DFT results

Q: What does r2SCAN give for a self-trapped hole in low-temperature WLa₂O₆?
A: The polaron binding energy is 1.03 eV, the trap level above the valence band edge is 2.29 eV, the strain energy of the distorted lattice is 1.26 eV and the hopping energy barrier E_hop is 0.50 eV.

Task: estimate the r2SCAN+U result for the (11-1) surface of Cs2NaCoF6 [C2/m] (ending in Cs over F).
Answer: computed surface band gap 2.32 eV

Q: What does r2SCAN+rVV10 give for Cl and H on each other's sites in LuHCl [R-3m] (charge: 0)?
A: The ΔE for site exchange of a nearby atom pair is 4.06 eV.

Task: estimate the r2SCAN result for a dilute Al solute in GaCoZr [P-62m] (remark: it replaces Ga; with a chemical potential of -0.96 eV for the replaced atom).
Answer: enthalpy of dissolution of the solute from its elemental form -0.91 eV

Q: What does r2SCAN give for the (210) surface plane of rock salt CsF (terminated by a half-occupied layer of CsF, with CsF beneath, from the bulk band edges)?
A: The ionisation energy is 5.74 eV.

Task: estimate the r2SCAN result for the (0001) surface plane of ordered Hf₀.₅Zr₀.₅Zn₃ [P-6m2] (HfZn₃-terminated, with ZrZn₃ beneath and, on the other side, ZrZn₃-terminated, with HfZn₃ beneath).
Answer: average surface energy of the two slab faces 1.56 J/m² and mean tensile surface stress averaged over in-plane directions 1.4 N/m

Q: What does r2SCAN+rVV10 give for a neutral Sb vacancy in Al2SbAs [P-4m2] (Sb-rich)?
A: The energy of formation with atoms fixed at their unrelaxed positions is 4.24 eV and the net magnetic moment change Δμ is 1 μB.

Q: What does r2SCAN with HSE06 band edges give for the Al_Si defect in Y₂Si₂O₇ [P2₁/m] (site 2e at 0.15 0.25 0.57) (remark: further charges may be stable)?
A: The emission FWHM at 300 K for electron capture in charge state 0 is 0.74 eV.

Task: estimate the r2SCAN result for the (100) surface plane of Ni₃CoSi₈ [Pm-3m] (terminated by a half-occupied layer of Ni, with 4 Si beneath).
Answer: E_surf 1.95 J/m²

Q: What does r2SCAN give for Hf on Si's site next to interstitial H in α-quartz SiO2 [P3221]?
A: The metastable transition level ε(+/0) measured from the VBM is 4.65 eV and the metastable acceptor ionization energy (0/−) is 3.26 eV.

Task: estimate the HSE06 result for the V_Ge defect in GeAs₂O₄ [P2₁/c].
Answer: transition level ε(0/2−) measured from the VBM 1.69 eV and transition level ε(0/2−) measured down from the CBM 2.29 eV

Task: estimate the r2SCAN with HSE06 band edges result for a native vanadium interstitial in Ba₃V₂O₁₈P₄ [P-1] (remark: further charges may be stable).
Answer: number of singly occupied orbitals in the +5 charge state 0.00, number of singly occupied orbitals in the +4 charge state 1, number of singly occupied orbitals in the +3 charge state 2, number of singly occupied orbitals in the +2 charge state 3 and number of singly occupied orbitals in the +1 charge state 4